Crystal	Space group	Method	Remark	ΔEf [eV atom⁻¹]
TaHfCN	P3m1	SCAN	doubtful: it includes the strain energy of another functional's geometry	-0.84
AgCuS	Cmcm, #63	PET-OMat-S (machine-learned potential)	-	-0.11
Zr2Ta3N5	I4/mmm, #139	PET-OMat-S (machine-learned potential)	-	-1.26
NaLaHf2O6	P4/mmm, #123	revPBE	doubtful: it includes the strain energy of another functional's geometry	-3.02
TaAs	P63mc, #186	GGA-PBE	-	0.20
CoNi2F6	P42/mnm, #136	PBE+U	-	-2.36
Sc3B5As8	Pm	PET-MAD-S 1.6 (machine-learned potential)	-	-0.25
RuPtNi6	Pmm2, #25	r²SCAN	doubtful: it includes the strain energy of another functional's geometry	0.04